DFT results

| Compound | Space group | System | Method | Volume per atom [Å³/atom] |
|---|---|---|---|---|
| CsAgSi2 | P42/mmc, no. 131 | - | PBEsol | 46.6 |
| Cd2Mg3S2Te3 | R3m, no. 160 | under biaxial strain of +1% in the (0001) plane | HSE06 | 30.4 |
| IrCuAl4 | C2/m | - | MACE-MPA-0 (machine-learned potential) | 14.2 |
| Pb3SnO6 | R-3, no. 148 | P = 1.5 GPa | HSE06 | 14.1 |